Simulation summary

## Co substituted for Cu at the (211) twin boundary of θ-phase CuAl<sub>2</sub>, one solute atom per 0.74 nm²
r2SCAN results
remark: not checked against measurements
free-surface minus interface segregation energy per solute atom (Rice-Wang, negative = embrittling), with the most stable site on either fracture surface: 0.05 eV
areal change in separation energy caused by the solute, for the most favorable site on either fracture surface: 0.01 J m-2
free surface segregation energy E<sub>seg</sub> (bulk CuAl<sub>2</sub> substitutional reference, solute in its lowest-energy site on either fracture surface, exothermic negative): -0.27 eV

## Ruddlesden-Popper-type Sr<sub>3</sub>Ti<sub>2</sub>O<sub>7</sub> with lead substituting for 4 of the strontium atoms in 2 formula units, lowest arrangement found, stress-free, space group C2/m, the ideal Ruddlesden-Popper cell's axes a ≤ b
PBEsol on r2SCAN+rVV10 geometries results
remark: this method missed its lab check; functionals give different space groups
ε<sub>∞</sub> along a: 7.00
relative permittivity at optical frequencies for E ∥ b: 6.37
optical permittivity ε<sub>∞</sub> along c: 6.81

## bare Cu(111) surface, (cyclopentadienyl)tris(dimethylamido)hafnium adsorbed on a full inhibitor layer of 1-octanethiol (bound by OctSH → C8H17S* + ½ H2; 6.1 per nm²), less one molecule per cell,, 1.48 nm² cell, gas at 10 Pa
transition-state theory on optB88-vdW//r2SCAN+rVV10 results
remark: not checked against measurements; with estimated vibrations
log10 θ<sub>mol</sub>,eq (fractional, non-reactive) at 250 °C: -8.3

## t-HfO<sub>2</sub> (101) slab in vacuum (P42/nmc, 3 cation layers), indexed on a 3.6 × 3.6 × 5.2 Å cell, bare
r2SCAN+rVV10 results
remark: not checked against measurements
diagonal component of the surface stress tensor along the 7.13 Å cell edge (tension positive): 6.19 N/m
surface stress perpendicular to the 7.13 Å cell edge (tensile positive): 5.33 N/m
absolute off-diagonal component of the surface stress tensor, with one axis along the 7.13 Å cell edge: 0.00 N/m